DFT results

| compound | space group | case | expt. | theory | remark | result |
|---|---|---|---|---|---|---|
| NiIn2S4 | Fd-3m | -2.25% uniaxial strain along [111], other dimensions held | - | SevenNet-0 (machine-learned potential) | - | E_strained − E_unstrained 4.043 meV/atom; stress along the uniaxial loading direction (positive for tension) -2.755 GPa |
| cubic Laves phase LaAl2 | Fd-3m | 3 GPa | LaAl2 (Fd-3m) at ambient pressure: melting point = 1697 K | DFT-PBEsol | - | density of states within about 0.2 eV of the Fermi energy 0.606 states/eV per atom; melting point 1937 K |
| Ag2GaAlO4 | P-3m1 | - | - | DFT-PBEsol | - | softest optical mode frequency at q = 0 (negative if unstable) 40.91 cm^-1; one-third of the trace of the high-frequency dielectric tensor 6.091; zero-frequency electronic refractive index (directional average) 2.468; Δn (ne − no) -0.164 |
| ordered Mg0.5Hg0.5Br2 | P-4m2 | lattice parameters set to MgHgCl4 values | - | PBE+D3(BJ) | - | average nearest-neighbor distance 2.529 angstrom; ⟨d⟩ from the Br site to its 2 NNs 2.529 angstrom |
| GeSiO4 | C2 | +0.8% biaxial strain in the (001) plane | - | rigid-ion Morse (force field) | - | volume 18.1 Å^3/atom |
| ordered Ba0.25Ca0.75O | C2/m | (010) in-plane biaxial strain of -0.75% | - | PBE+D3(BJ) | - | theoretical energy band gap 2.89 eV |
| ZrSiC2 | R3m | +2.25% [0001] uniaxial strain | - | DFT (r2SCAN) | - | softest optical mode frequency at q = 0 (negative if unstable) 142.9 cm^-1 |
| MgSbF5 | P21/c | (010) in-plane biaxial strain of -0.8% | - | DFT (LDA) | - | conduction-band effective mass 0.89 m0 |
| ordered PtGe0.5Si0.5 | Pmn21 | (010) in-plane biaxial strain of -0.75% | - | DFT-PBE | - | cell parameter a 3.627 angstrom; cell length b 5.854 angstrom; lattice parameter c 6.037 angstrom; density 12.72 g cm⁻³; average nearest-neighbor distance 2.485 angstrom; shortest Ge–neighbor distance in the first coordination shell 2.530 angstrom |
| Sr3ZrHf2O9 | P4/mmm | -0.75% biaxial strain in the (110) plane | - | DFT (r2SCAN) | - | strain along the (110) plane normal 0.527 % |
| Hf3W2Si3 | P63/mcm | - | - | optB88-vdW | doubtful: it includes the strain energy of another functional's geometry | ΔHf -0.53 eV per atom |
| YSc3InN5 | R3m | (0001) in-plane biaxial strain of +3.6%, no out-of-plane cell relaxation | - | DFT-PBEsol | - | E_strained − E_unstrained 43.55 meV/atom; average of the two in-plane principal stresses (tension taken as positive) 15.07 GPa |